r2SCAN run on Sr3PtAl3Ge2 (strontium platinum aluminum germanide) (P-62m) finished: states at the Fermi level per eV per atom of its element (Sr 4d) = 0.27, states at the Fermi level per eV per atom of its element (Pt 5d) = 0.13, states at the Fermi level per eV per atom of its element (Al 3p) = 0.40, states at the Fermi level per eV per atom of its element (Ge 4s) = 0.007, states at the Fermi level per eV per atom of its element (Ge 4p) = 0.42
r²SCAN+rVV10 run on C12H10F3N3O (P-1) finished: bulk over shear modulus = 2.32, longitudinal sound speed = 3.47 km/s, transverse sound speed = 1.81 km/s, mean sound speed = 2.03 km/s, Debye temperature = 282 K, minimum lattice thermal conductivity = 0.86 W/(m K)
r2SCAN run on La5Ru2Ir (I4/mcm) finished: field gradient Vzz (Ru) = -7.89 ×10²¹ V/m², field gradient's asymmetry (Ru) = 0.21, quadrupole coupling size (Ru) = 87.7 MHz, highest NQR line (Ru) = 26.1 MHz
r²SCAN+U run on Na2U(PO4)2 (P-3) finished: mean Bader basin volume (Na) = 9.4 Å³, mean Bader basin volume (U) = 17.2 Å³, mean Bader basin volume (P) = 2.8 Å³, mean Bader basin volume (O) = 17.3 Å³